* TiVW₂ (F4̄3m): r²SCAN bare intraband plasma frequency ħω_p 4.64 eV, lowest volume plasmon energy E_p 10.50 eV, fraction of incident sunlight absorbed by an opaque specimen 38 %, visible transmittance T_vis at a film thickness of 10 nm 21 %, absorptive part ε_2 of the interband dielectric function averaged from 800 to 2500 nm 51
* Sr2Ru2GeN (Immm): r²SCAN (remark: metallic, and in good metals electrons carry most of the heat) K/μ 2.52, compressional wave velocity 4.82 km/s, transverse speed of sound 2.46 km/s, v_m 2.76 km/s, Debye temperature T_D 297 K, minimum lattice thermal conductivity κ_min 0.71 W/m·K
* SrFeF₄ (I4/mcm): r2SCAN+U average iron spin moment with its induced spin polarisation included 4 μB
* KCoNpN₃ (P1̄): r²SCAN VB1–VB2 splitting in the spin channel of the VBM 0.32 eV
* Zr₃IrCu₂Al₃ (P6̄2m): r²SCAN mean atomic volume 16.9 Å3/atom
* CsFeMo2O8 (P-3): r2SCAN+U band gap pressure coefficient 52.0 meV/GPa, computed V(dE_g/dV) -0.78 eV, computed V(∂E_g^dir/∂V) -0.77 eV, logarithmic volume derivative of the magnetic moment 0.01, bulk modulus of elasticity 14.9 GPa
* ScAg₃Al₂ (P6₃/mmc): r²SCAN 400–700 nm absorption cross section per volume of a sphere in water in the small-particle limit 19 μm²/μm³, 700–1350 nm absorption cross section per volume of a sphere in water in the small-particle limit 6.1 μm²/μm³
* C₂₀H₃₀Cl₂O₂P₂Pt (P1̄): r2SCAN+rVV10 mean atomic volume 9.5 Å3/atom